{"compound": "Al-doped rutile TiO2 with 2 Al replacing Ti and 1 O vacancy per 8 formula units", "system": "most stable configuration found, (101)-oriented film, +2% in-plane biaxial strain, P1 symmetry, axes of the ideal rutile cell", "method": "PBEsol on r2SCAN+rVV10 geometries", "remark": "not checked against measurements", "mean Born effective charge Z*aa of Al [e]": 3.43, "site-averaged b-axis Born effective charge of aluminum [e]": 3.47, "average Born effective charge of Al along the c axis [e]": 3.54, "mean Born effective charge Z*aa of Ti [e]": 4.97, "site-averaged b-axis Born effective charge of titanium [e]": 5.02, "average Born effective charge of Ti along the c axis [e]": 6.35}